DFT results

[HSE06 hybrid DFT] Ca2Au2Al, slab cut parallel to the (100) plane, around 15 Å in thickness, indices relative to the ordered structure's axes, outermost Au exchanged for Hg: calculated energy band gap = 0.00 eV
[MACE-MPA-0 (machine-learned potential)] Pd2Ni3 [R-3m], (10-11) surface, 6.8 Å film: surface energy per unit area = 1.88 J/m2
[DFT (PBEsol)] Ca2PdZn4Si3 [P-4m2]: density of states within about 0.4 eV of the Fermi energy = 0.316 states/eV per atom
[HSE06 hybrid DFT] SnGe11 [Pm], neutral Ge vacancy (site 5 of 11), 24-atom cell, Sn-rich (remark: doubtful: it includes the strain energy of another functional's geometry): defect formation energy = 2.93 eV
[DFT (PBEsol)] rhombohedral Sc3Zr5N8 [R-3m], neutral point defect V(N) (next to 2 Sc and 4 Zr), relative to the pure elements, supercell of 32 atoms: defect formation energy = 3.69 eV
[r2SCAN meta-GGA] rhombohedral Pb2ZrNbO6 [R3m]: a = 5.815 Å, lattice constant c = 14.43 Å
[DFT-LDA] monoclinic Ba2Pt2Au2BiAsSb2 [Pm]: density of states within about 0.4 eV of the Fermi energy = 0.351 states/eV per atom
[WC] monoclinic ordered PbSnSe0.5Te1.5 (100) [C2/m], 21.8 Å slab: calculated energy band gap = 0.25 eV
[HSEsol] orthorhombic IrPt2CuAl8 [C222], neutral point defect Cu(Pt) (next to 8 Al and 2 Ir), cell size N_atoms = 36: density of states within about 0.4 eV of the Fermi energy = 0.344 states/eV per atom
[r²SCAN+D3(BJ)] rhombohedral ordered Sb2S0.5Se0.5Te2 [R3m], point defect Cl(S), substituted fraction x = 1/4: calculated ε(lowest unoccupied) − ε(highest occupied) = 0.000 eV
[SevenNet-0 (machine-learned potential)] orthorhombic Pd3Cu13 [Amm2], neutral point defect Pd(Cu) (site 3 of 7), Pd-rich environment, 32 atoms per supercell: defect formation energy = -0.24 eV
[r2SCAN meta-GGA] Cs2TiSb2 [Ibam], neutral Cs interstitial, 30-atom cell: total magnetic moment per cell = 1 Bohr magnetons, largest on-site spin moment = 0.607 Bohr magnetons
[optB88-vdW] D022 Pd3In, point defect Lu(Pd) (site 1 of 2), 16.7% Lu doping: density of states within about 0.4 eV of the Fermi energy = 0.404 states/eV per atom
[HSE06 hybrid DFT] tetragonal Rh2AgSn2 (101) [P4/mbm], 11.4 Å slab: vacuum work function = 4.32 eV
[DFT-LDA] rhombohedral Ag6Cu (11-20) [R-3], 3.7 Å slab: calculated energy band gap = 0.00 eV
[MS0] trigonal Na6OTe2 [P-3m1]: electron effective mass m* = 0.24 m_0
[r²SCAN+rVV10] hexagonal tungsten ditelluride (WTe2) [P-6m2], two-dimensional (2D) nanosheet, 3 monolayers: average nearest-neighbor distance = 2.722 Å, distance between the outermost atomic planes = 18.06 Å, average spacing between neighboring layers = 7.231 Å
[SevenNet-l3i5 (machine-learned potential)] monoclinic bismuth dioxide (BiO2) [C2/c], (110) facet, 5.9 Å slab: surface energy per unit area = 0.83 J/m2
[DFT-LDA] trigonal TaSn2PtSe8 [P3m1], point defect S(Se) (site 5 of 8), substituted fraction x = 1/32: density of states within about 0.4 eV of the Fermi energy = 0.234 states/eV per atom
[DFT-LDA] cubic Laves phase Co2Ti, Ti-site K, 1 out of 8: density of states within about 0.4 eV of the Fermi energy = 1.347 states/eV per atom
[HSE06 hybrid DFT] In2SSe2, point defect As(Se) (site 1 of 2) in a sheet, substituted fraction x = 1/8: a = 4.009 Å, unit-cell parameter b = 6.917 Å, distance between the outermost atomic planes = 7.875 Å, average distance from the impurity site to the 3 nearest atoms = 2.625 Å, areal strain based on area per atom = 1.183 %
[HSE06 hybrid DFT] monoclinic Fe2Pt2Pd5 (100) [C2/m], 8.2 Å slab: density of states within about 0.2 eV of the Fermi energy = 0.435 states/eV per atom, spin polarization near EF = -56.98 %, largest on-site spin moment = 3.797 Bohr magnetons
[r2SCAN meta-GGA] ZrBi [P4/nmm], (001) surface, 12.5 Å film: surface energy per unit area = 0.18 J/m2
[DFT (PBEsol)] hexagonal CaPt6B2 (10-11) [P6/mmm], 3.6 Å slab: surface energy per unit area = 1.84 J/m2